Crystal, Space group, System, Functional, Remark, Result
MoW3Se4Te4, Pmm2, -, PET-MAD-S 1.6+D3(BJ) (machine-learned potential), -, lowest zone-center optical phonon frequency (negative if imaginary) 13.27 1/cm
Zr3SnSSe7, P3m1, -, PET-OMat-S+D3(BJ) (machine-learned potential), -, lowest zone-center optical phonon frequency (negative if imaginary) 19.55 1/cm
ordered Ga1.5Al0.5O3, R3, -0.75% [0001] uniaxial strain, PBEsol, -, lowest zone-center optical phonon frequency (negative if imaginary) 167.4 1/cm; direction-averaged optical dielectric constant 4.055; long-wavelength refractive index n∞ averaged over polarisation directions 2.014; birefringence (ne − no) -0.034
CdHgTe2, P3m1, -, r2SCAN, -, lowest zone-center optical phonon frequency (negative if imaginary) 21.99 1/cm
ordered Mg0.5Zn0.5O, P3m1, -2.25% equibiaxial strain in (0001), PBEsol, -, lowest zone-center optical phonon frequency (negative if imaginary) 119.4 1/cm; direction-averaged optical dielectric constant 3.765; long-wavelength refractive index n∞ averaged over polarisation directions 1.940
GaCr3O, Pm-3m, pressure: 10 GPa, PBEsol, -, lowest zone-center optical phonon frequency (negative if imaginary) 68.69 1/cm
AgS4Cl, I41/amd, -, PET-OMat-S (machine-learned potential), -, lowest zone-center optical phonon frequency (negative if imaginary) -162.8 1/cm
Cs2LiInI6, P4/mmm, -, MACE-MPA-0 (machine-learned potential), doubtful: it relaxed to a cell whose proportions differ from the given one's by over 8%, lowest zone-center optical phonon frequency (negative if imaginary) -29.75 1/cm